Calculated properties

Formula; Symmetry; Theory; Remark; Result
GaSb/In₀.₈₁₂₅Ga₀.₁₈₇₅P₀.₈₁₂₅Sb₀.₁₈₇₅ heterostructure, coherently strained to (110)-oriented Al₀.₃₇₅Ga₀.₆₂₅Sb; -; HSE06 + spin-orbit coupling; -; "band offset CBM(In₀.₈₁₂₅Ga₀.₁₈₇₅P₀.₈₁₂₅Sb₀.₁₈₇₅) − CBM(GaSb) -0.719 eV; band offset VBM(GaSb) − VBM(In₀.₈₁₂₅Ga₀.₁₈₇₅P₀.₈₁₂₅Sb₀.₁₈₇₅) 0.569 eV; calculated band gap Eg of GaSb 0.538 eV; calculated band gap Eg of In₀.₈₁₂₅Ga₀.₁₈₇₅P₀.₈₁₂₅Sb₀.₁₈₇₅ 0.388 eV"
AlSb (110)–TaSi₂ interface; -; r2SCAN with HSE06 band edges; "this method failed a lab check: a barrier's change between two contacts on one III–V crystal; this method failed a lab check: a barrier's change between two nitrides or other such compounds on Si or Ge"; "n-type Schottky barrier 0.914 eV; p-type Schottky barrier 0.657 eV"
tetragonal Ta₃B₂ (111)/hexagonal LaSeF (10-12), coincidence cell 2; -; r2SCAN+rVV10; -; "smallest cross-interface atomic separation 2.23 Å; interfacial dipole energy 1.70 eV"
Ga2 H3 O9 P3; P6₃/m; r2SCAN; -; net magnetic moment μ 0.00 μB per atom
cubic LuMg (100)/hexagonal SrIn₂P₂ (10-10) interface; -; r2SCAN+rVV10 with HSE06 band edges; this method failed a lab check: a barrier's change between two metals on one substrate; "n-type Schottky barrier 0.929 eV; p-type Schottky barrier 0.0735 eV"
cubic Ca (111)/orthorhombic SrCaSn (101); -; r2SCAN+rVV10; this method failed a lab check: work of separation; interfacial work of separation 1.00 J m-2
anti-ThCr2Si2-type La₂BiO₂ (103)/hexagonal Mg (0001); -; r2SCAN+rVV10; -; "interfacial work of separation 1.00 J m-2; smallest cross-interface atomic separation 2.00 Å; V_CPD -0.350 eV"
La2O; P4/mmm; r2SCAN; the crystal is unstable; −ΔE_rxn with solid Ni 0.94 eV per Ni atom
ZrN (100)–GaSe monolayer interface; -; r2SCAN+rVV10 with HSE06 band edges; "the sheet didn't stay whole; this method failed a lab check: a barrier's change between two contacts, against spectra"; "n-type Schottky barrier 0.480 eV; p-type Schottky barrier 2.51 eV"
cubic TiC (100)/monoclinic NdCuS₂ (110) interface; -; r2SCAN+rVV10 with HSE06 band edges; "this method failed a lab check: a barrier's change between two metals on one substrate; 4f levels left out"; "n-type Schottky barrier 1.28 eV; p-type Schottky barrier 0.786 eV"
monolayer PtSTe stacked on monolayer HfNBr; -; r2SCAN+rVV10 with HSE06 band edges; -; band offset CBM(PtSTe) − CBM(HfNBr) 0.333 eV
tetragonal AlInP₂ (100) [zincblende (110)]/tetragonal BAsO₄ (100), coincidence cell 2; -; r2SCAN+rVV10 with HSE06 band edges; -; "band offset VBM(AlInP₂) − VBM(BAsO₄) 4.50 eV; band offset CBM(AlInP₂) − CBM(BAsO₄) -0.0605 eV"